Crystal	System	Functional	Remark	Shortest interfacial N-Hf bond, adsorbate N to substrate Hf [Å]	Maximum adsorption-induced C–N bond length change [Å]
HNMe2 adsorbed on amorphous HfO2 with 6.7 OH per nm²	0.84 intact molecules per nm²	r2SCAN+rVV10	one small patch, and a learned potential made the glass	2.43	0.021